Simulation summary

HSE06 gives Li2MgZrSe2S2 (P2/m) (remark: doubtful: it includes the strain energy of another functional's geometry) an E_f of -1.52 eV/atom.
optB88-vdW predicts that a neutral C interstitial in intermetallic SrMg2In9 (P4/mmm) (24-site supercell, all Δμ = 0 relative to the elemental phases) (remark: doubtful: it includes the strain energy of another functional's geometry) has a ΔE_f of 2.21 eV.
PBEsol gives the (001) surface plane of intermetallic LaIrIn4 (Pmma) (slab thickness = 7.4 Å) a density of electronic states g(E) within roughly 0.2 eV on either side of the Fermi level of 0.673 states/eV per atom.
HSE06 gives a neutral O interstitial in magnesium hafnium tantalum nitride Mg3Hf2TaN6 (C2/m) (36-site supercell, all Δμ = 0 relative to the elemental phases) (remark: doubtful: it includes the strain energy of another functional's geometry) a ΔE_f of -0.17 eV.
rigid-ion Morse (force field) predicts that the zinc zirconium tin oxide Zn2ZrSn3O10 (Cm) has a Voigt–Reuss–Hill shear modulus of 70.58 GPa, an E_VRH of 182.7 GPa, a maximum phonon frequency at Γ (simulation cell) of 976.1 1/cm, a VRH Poisson's ratio of 0.294, a polycrystalline P-wave velocity of 6.436 km/s and a transverse sound velocity v_t of the polycrystalline aggregate of 3.476 km/s.
Stillinger-Weber (force field) gives Cd2Zn3S2Se3 (R3m) a bulk modulus B_0 of 67 GPa.
HSE06 gives substitutional Sb on the Pb site in Pb2GeBr6 (P-31m) (1 in every 6 substituted) (remark: doubtful: it includes the strain energy of another functional's geometry) an energy of substitution of 2.65 eV.
HSE06 gives a neutral native Ca interstitial in intermetallic CaTi2Ir3 (P4/mmm) (54 atoms per supercell) (remark: doubtful) a density of electronic states g(E) within roughly 0.4 eV on either side of the Fermi level of 0.310 states/eV per atom.
AM05 gives substitutional W on the Ta site (next to 2 Nb, 8 Ta and 4 V) in intermetallic Ta3NbV (C2/m) (with 16.7% tungsten) a density of electronic states g(E) within roughly 0.4 eV on either side of the Fermi level of 1.309 states/eV per atom.
r²SCAN-L predicts that the molybdenum tungsten silicide MoW5Si2 (P-4m2) has an E_f of -0.03 eV/atom.
PBEsol predicts that substitutional N on the O site (next to 1 Mo) in vanadium molybdenum oxide VMoO5 (Cm) (1 in every 20 substituted) has an energy of substitution of 3.04 eV.
r2SCAN predicts that intermetallic MgFePd6 (P4/mmm) has a calculated band gap of 0.00 eV.